First-principles data

With rev-vdW-DF2, we obtain for a 5-atom palladium cluster supported on bare β-Si3N4(0001) (adsorbed without reacting with the surface) (remark: the same calculation in r2SCAN+rVV10 missed its lab check; the surface is metastable, as it has a lower form) an energy change on going from the flat-lying to the heaped or upright form of 1.82 eV. Calculations on the Au_2 cluster on α-cristobalite SiO2(101) (2.4 OSiMe3/nm², 2.4 OH/nm²) (adsorbed without reacting with the surface) with r²SCAN+rVV10 (remark: this method missed its lab check; may include a change of the surface itself; an atom lies within the surface) yield an energy change on going from the flat-lying to the heaped or upright form of 0.42 eV.